Computed values

r2SCAN meta-GGA predicts that Cl substituting for P in Hf4FeP in P4/mcc (1 in 4) has an a-axis length of 6.234 angstrom, a cell length c of 5.603 angstrom, an average distance from the impurity site to the 10 nearest atoms of 2.835 angstrom and a ΔV/V (per-atom volumes) of 0.744 %.

WC gives a P-for-Ge substitution (P_Ge) (site 1 of 11) in SnGe11 in Pm, No. 6 (site fraction 1/44) (remark: doubtful) an electronic density of states near the Fermi level (within about 0.4 eV) of 0.095 states/eV per atom.

r2SCAN+SOC gives a S-for-As substitution (S_As) in In3AlAsSb3 in P3m1, No. 156 (site fraction 1/4) a ΔE_sub of 0.07 eV.

DFT (PBEsol) predicts that a Cd-for-Pd substitution (Cd_Pd) in Hf3Pd3Zn2 in P63/mcm, No. 193 (site fraction 1/12) has an electronic density of states near the Fermi level (within about 0.4 eV) of 0.602 states/eV per atom.

HSE06 hybrid DFT predicts that Hf4Ta4GaSi3 in P2 has a computed energy gap of 0.00 eV.

r2SCAN meta-GGA gives Ti3Pt2NiSi3 in Imm2, No. 44 a V/N of 16.0 Å³ per atom.

PET-MAD-S 1.6 (machine-learned potential) gives a Pt-for-Al substitution (Pt_Al) (site 1 of 2) in D022 vanadium trialuminide in I4/mmm, No. 139 (site fraction 1/27) a ΔE_sub of -0.24 eV.

HSE12s gives ZrCu2Zn(110) in Fm-3m, No. 225 (8.7 Å thin film) an electronic density of states near the Fermi level (within about 0.2 eV) of 0.298 states/eV per atom.